With r²SCAN, we obtain for the (010) surface of Bi2Mg16Cd7Te23 in P1 a surface energy of 0.3 J/m2. With r²SCAN, we obtain for the (20-21) surface of HfCo2 in P63/mmc a surface energy of 2.5 J/m2. With r²SCAN, we obtain for the (01-13) surface of CuScHf2N4 in P-3m1 a surface energy of 1.6 J/m2. Calculations on a (112) slab of orthorhombic Ac₂PtN₃ (actinium platinum nitride) in Immm with r2SCAN+rVV10 yield a surface energy of 1.3 J/m2. Calculations on the (320) surface of orthorhombic ZnGeN2 in Pna21 with r²SCAN (remark: may be polar) yield a surface energy of 2.0 J/m2. Calculations on the (10-2) surface of Mg15Te4Se11 in P21 with r²SCAN yield a surface energy of 0.5 J/m2. Calculations on a (0001) slab of rhombohedral Pb₂TeI₂ in R3̄m with r2SCAN+rVV10 yield a surface energy of 0.1 J/m2. Calculations on a (101) slab of tetragonal Ac₃Os₄Ge₁₃ (actinium osmium germanide) in I4̄m2 (different surface termination) with r²SCAN yield a surface energy of 1.0 J/m2. Calculations on a (021) slab of orthorhombic LaB₂C in Pbam with r²SCAN yield a surface energy of 1.3 J/m2. Calculations on a (111) slab of cubic cesium hexaiodoplatinate in Fm3̄m with r²SCAN yield a surface energy of 0.1 J/m2. Calculations on a (101̄0) slab of hexagonal Ba₃LiSiTe₄I₃ in P6₃ (different surface termination) with r²SCAN yield a surface energy of 0.2 J/m2. Calculations on the (101) surface of Fe2Ga5N7 in Imm2 with r²SCAN (remark: may be polar) yield a surface energy of 2.2 J/m2. Calculations on the (211) surface of KMnSe2 in I-4m2 with r²SCAN yield a surface energy of 0.3 J/m2. With r²SCAN, we obtain for a (101̄0) slab of trigonal Y₂NaOF₅ in P3m1 a surface energy of 0.6 J/m2. Calculations on a (210) slab of cubic Co₂BeSi (cobalt beryllium silicide) in Fm3̄m with r²SCAN yield a surface energy of 2.9 J/m2. Calculations on the (11-2) surface of RhHfF7 in P21/c with r²SCAN yield a surface energy of 0.8 J/m2. Calculations on a (331) slab of cubic Ta₂ReZn intermetallic in Fm3̄m with GGA-PBEsol yield a surface energy of 2.3 J/m2. With r2SCAN+rVV10, we obtain for a (112) slab of tetragonal Rh₃Ga₄ intermetallic in P4/mmm a surface energy of 1.5 J/m2. With r2SCAN+rVV10, we obtain for a (110) slab of orthorhombic PdCs₄Te₂Cl₂ in Cmmm a surface energy of 0.3 J/m2. With r2SCAN+rVV10, we obtain for a (0001) slab of rhombohedral K₃Sc₄Te₈ (potassium scandium telluride) in R3̄m a surface energy of 0.4 J/m2. Calculations on the (110) surface of Y2Pt2O7 in Fd-3m with r²SCAN yield a surface energy of 2.3 J/m2. Calculations on a (011) slab of triclinic Ta₃IrIn₃Bi₈SbO₂₈ in P1 with r²SCAN (remark: may be polar) yield a surface energy of 0.9 J/m2. With r2SCAN+rVV10, we obtain for a (111) slab of cubic NaLi₂Sb (sodium lithium antimonide) in Fm3̄m a surface energy of 0.6 J/m2. With r²SCAN, we obtain for a (101̄2) slab of trigonal CuNb₃C₂S₂ in P3m1 a surface energy of 1.4 J/m2.